1. monoclinic Ag₅Y (space group C2/m, No. 12): DFT (r2SCAN) heat of formation -0.11 eV per atom
2. orthorhombic CoTaTe₅ (space group Cmcm, No. 63): rVV10 G_Hill 17.89 GPa, E_VRH 46.72 GPa, Poisson's ratio ν_H in the Hill approximation 0.306